Simulation summary

With r2SCAN, we obtain for CsCuSe [P4/nmm] a magnetic moment per atom of 0.00 μB per atom. Calculations on IrNi3Th4 [Pmc2_1, no. 26] with r2SCAN yield a magnetic moment per atom of 0.00 μB per atom. Calculations on TlPd2Sb [P-6m2, no. 187] with r2SCAN yield a magnetic moment per atom of 0.00 μB per atom. With r2SCAN, we obtain for Be4Ru3Ni2P [R-3m, no. 166] a magnetic moment per atom of 0.00 μB per atom. Calculations on Zn2Tl5F13 [Cmmm, no. 65] with r2SCAN yield a magnetic moment per atom of 0.00 μB per atom. Calculations on Zr2BaO5 [C2/m, no. 12] with r2SCAN yield a magnetic moment per atom of 0.00 μB per atom. With r2SCAN, we obtain for cubic copper(II) ferrite [Fd-3m, no. 227] (remark: the magnetic order is undecided) a magnetic moment per atom of 0.14 μB per atom. When CuFe2O4 (Fd-3m) is measured, the saturation moment per atom is 0.186 μB (inverse spinel). With r²SCAN+rVV10, we obtain for RhLaSi [P4/nmm, no. 129] a magnetic moment per atom of 0.05 μB per atom. Calculations on AlPt [P6_3/mmc, no. 194] with PBE yield a magnetic moment per atom of 0.00 μB per atom. With r2SCAN, we obtain for Bi2FeTm6 [P-62m, no. 189] (remark: 4f moments left out) a magnetic moment per atom of 0.08 μB per atom. With PBE, we obtain for rhombohedral Cr2Se3 [R-3] a magnetic moment per atom of 0.00 μB per atom. Calculations on Fe2Co3 [R-3m] with r2SCAN yield a magnetic moment per atom of 2.27 μB per atom. With r2SCAN, we obtain for lithium zirconium nitride [R-3m, no. 166] a magnetic moment per atom of 0.00 μB per atom. Calculations on chalcopyrite cadmium germanium phosphide with r²SCAN+D4 yield a magnetic moment per atom of 0.00 μB per atom. Calculations on Pt2NaSe3 [R-3m, no. 166] with r2SCAN yield a magnetic moment per atom of 0.00 μB per atom. Calculations on Ni2CeGeP [I4mm, no. 107] with r2SCAN yield a magnetic moment per atom of 0.00 μB per atom. Calculations on MnPoF6 [Fm-3m, no. 225] with PBE+U yield a magnetic moment per atom of 0.00 μB per atom. With r2SCAN, we obtain for magnesium tantalate [Cmmm, no. 65] a magnetic moment per atom of 0.00 μB per atom. With r2SCAN, we obtain for CdNi4Ti [F-43m, no. 216] a magnetic moment per atom of 0.00 μB per atom. Calculations on MgRb2SiO4 [Pc, no. 7] with PBE yield a magnetic moment per atom of 0.00 μB per atom. Calculations on Mn2GeO6 [P4_2/mnm, no. 136] with r2SCAN yield a magnetic moment per atom of 0.00 μB per atom. With r2SCAN, we obtain for MgNa2GeO4 [Pc, no. 7] a magnetic moment per atom of 0.00 μB per atom. With r²SCAN+rVV10, we obtain for potassium hexafluororhenate(IV) [P-3m1, no. 164] a magnetic moment per atom of 0.00 μB per atom. With r2SCAN, we obtain for Re2LaNaO6 [Pmn2_1, no. 31] a magnetic moment per atom of 0.00 μB per atom.